Simulation summary

We ran MACE-MPA-0 (machine-learned potential) on MgAlInHfO6 (space group R3) and found that its stiffness matrix element C44 is 69.30 GPa, its VRH Poisson's ratio is 0.296, its polycrystalline P-wave velocity is 6.508 km/s, its polycrystalline transverse sound velocity is 3.501 km/s and its Debye temperature from elastic wave velocities is 518.1 K.